Computed values

Within r2SCAN, hexagonal Lu₄AlN₃ in P6₃/mmc is found to have a volume of 16 Å³ per atom.